Calculated properties

[r2SCAN+rVV10 on rescaled r2SCAN geometries] AuAl2 (space group Fm-3m), F trapped at a vacancy of Au, F next to 2 Al, including the vacancy's formation, F taken from HF with release of H2, removed Au referred to the pure element (remark: not checked against measurements): energy of solution ΔE_sol (ZPE not included) = 1.96 eV, heat of solution with the ZPE correction calculated in r2SCAN = 1.89 eV
[r2SCAN+rVV10] TaCl5 adsorption on fluorinated monoclinic HfO2(001), bridging F coverage 7.6 nm⁻², adsorbed as the whole molecule, 0.95 per square nanometre (remark: one of several forms of this termination; the surface is metastable, as it has a lower form): shortest bond length between an Cl atom of the adsorbate and an Hf atom of the surface = 2.55 Å, shortest bond length between an Ta atom of the adsorbate and an O atom of the surface = 1.94 Å, largest Δr(Ta–Cl) upon adsorption = 0.348 Å
[ωB97M-V/SMD//B3LYP-D4] aqueous cleavage of the Si-Ge bond of Si(OSiH3)3-GeH3 (a cluster model of SiGe under its native oxide) by F⁻, 3 additional explicit H₂O, etchant at 1 mol L⁻¹, associative reaction path (remark: this method missed its lab check; in ωB97M-V/SMD it lies below a neighboring minimum, so is no barrier from that side): ΔG_TS1 relative to the sum of the isolated reactants (Si–F bond making, T = 25 °C) = 38.9 kJ/mol
[PBEsol ΔSCF on r2SCAN+rVV10 geometries] hydroxylated α-Al2O3(0001) surface with 15.3 bridging OH groups per nm², Hf atom (in C3H8HfN; bonded to N, and to 3 O of the surface) of the adsorbed product of the step O-H* + (O)2Hf(NEtMe)2* → (O)3Hf(NEtMe)* + HNEtMe (earlier: Hf(NEtMe)4 binds at O-H and loses NEtMe as HNEtMe, then the grafted group loses NEtMe as HNEtMe to another O-H), coverage = 0.73/nm2 (remark: its lab check passed, but had no case like this; its calibration, in a metal, may not carry over; the product may have lower forms; less sure for a transition metal in a compound): Hf 4f7/2 binding energy (referenced to the vacuum level of the adsorbate-free surface, calibrated to one measured line) = 19.32 eV
[PBEsol] beta-Si3N4 (space group P63/m), interstitial Mg, charge +2 (remark: rough, as an atom is too loosely held to be harmonic): force constant k of the Mg–N stretch (6 nearest N atoms) = -0.7 eV/Å²
[r2SCAN+rVV10] Si(100)-(2×1), with one H on each dimer atom, etch step (*Si)2(*SiH)Si(OH) + HF(g) → (*Si)2SiF(OH) + *SiH2 (HF breaking the Si-Si dimer bond), 1.18 nm² cell: zero-point energy contribution to the activation energy from the adsorbed state = -0.14 eV, difference in zero-point vibrational energy between the transition state and the separated reactants = -0.05 eV, zero-point energy change upon adsorption prior to reaction = 0.08 eV, zero-point energy correction to the reaction energy, from separated reactants to product = 0.04 eV
[r2SCAN-D4//ωB97X-D3(BJ)] the gas-phase dissociation PH2Me → PHMe + H (remark: not checked against measurements): bond dissociation energy at 0 K = 3.28 eV
[harmonic transition-state theory on r2SCAN+rVV10//rev-vdW-DF2] the reaction HCO* → CH* + O* on Si-terminated NiSi2(111) (remark: the same calculation in rev-vdW-DF2 missed its lab check on barriers): log₁₀ of the forward rate constant kf (s⁻¹) at 200 °C = -1.3, log₁₀ of the forward rate constant kf (s⁻¹) at 300 °C = 1.3, log₁₀ of the forward rate constant kf (s⁻¹) at 400 °C = 3.1, log10 of the site-normalized backward rate constant in s⁻¹ at unit coverages, 300 °C = 2.1
[B3LYP-D4/C-PCM] the fourth intermediate in the aqueous cleavage of the Si-N bond of SiH2(NH2)-NHSiH3 (a cluster model of hydrogen-rich nitride or polysilazane) by F⁻, 3 further explicit waters, etchant at 1 mol/L, associative path; at this point: adduct: d(Si–N) for the bond to the leaving group = 2.086 Å
[r2SCAN+rVV10] wurtzite AlN with 25% Er on the cation sublattice, σ = 0, single SQS configuration, Al36Er12N48: mean Z*⊥(Al), perpendicular to c = 2.61 e, average cc component of the Born effective charge tensor of Al = 2.71 e, mean Z*⊥(Er), perpendicular to c = 3.01 e, average cc component of the Born effective charge tensor of Er = 3.28 e, mean Z*⊥(N), perpendicular to c = -2.71 e, average cc component of the Born effective charge tensor of N = -2.85 e
[LDA] wurtzite ZnO with 33.3% Mg on the cation sublattice, (0001) epitaxial film, -3% biaxial strain, alloy modeled by one Zn32Mg16O48 SQS (remark: not checked against measurements): basal-plane static dielectric constant at fixed strain = 7.31, low-frequency dielectric constant for E ∥ c, clamped cell = 7.83
[PBEsol] 4-formula-unit perovskite SrTiO3 cell containing 1 Sc in place of Ti and 1 H on interstitial sites, stress-free P1 structure, lowest-energy arrangement identified (remark: not checked against measurements): frequency of the lowest optical mode at Γ in the 21-atom cell without LO-TO splitting = 57 cm^-1, frequency of the highest zone-center optical mode (21 atoms per cell, no LO/TO splitting) = 2775 cm^-1
[r²SCAN] amorphous mixed oxide of indium, gallium and zinc in the atomic proportions 1:3:6, O atom (bonded to 2 Ga and 2 Zn; 2.80 Å from the defect) at an O vacancy holding two H (charge 0; as two H on metals; the missing O was bonded to 1 Ga and 3 Zn; nearest metals Ga at 1.9 Å, Zn at 2.0 Å, Zn at 2.0 Å, Zn at 2.3 Å and Ga at 3.4 Å) (remark: such values missed their lab check; a learned potential made the glass; the sign means little, as η is near 1): ¹⁷O NMR quadrupolar coupling parameter C_Q = 2.72 MHz, electric-field-gradient (EFG) asymmetry η = 0.99
[DLPNO-CCSD(T)/CBS//B3LYP-D4 plus ωB97M-V/SMD solvation] oxidation of the Si-Si bond in the silicon cluster model Si(SiH3)2(OH)-SiH3 by H2O2 in aqueous solution, 3 extra explicit H2O, [etchant] = 1 M, multistep oxidation pathway (remark: this method missed its lab check; in ωB97M-V/SMD it lies below a neighboring minimum, so is no barrier from that side): ΔG‡(TS1) vs. separated reactants (Si–O formation + H transfer, 25 °C) = 90.2 kJ/mol
[LAK on r2SCAN geometries] amorphous In-Ga-O with In:Ga = 2:1, O atom (bonded to 3 In and 1 Ga; 2.60 Å from the defect) at an O vacancy holding one H (charge +1; as H on metal; the missing O was bonded to 3 In and 1 Ga; nearest metals In at 2.1 Å, Ga at 2.1 Å, In at 2.4 Å, In at 2.6 Å and In at 3.3 Å) (remark: such values missed their lab check; a learned potential made the glass): ¹⁷O NMR quadrupolar coupling parameter C_Q = -2.77 MHz
[PBEsol] AlN in the flat-layer P6_3/mmc-type hexagonal structure (planarity imposed), 8.33% of cation sites occupied by Ga, σ = 0, single SQS configuration, Al44Ga4N48 (remark: not checked against measurements): energy above the wurtzite phase = 221.5 meV per formula unit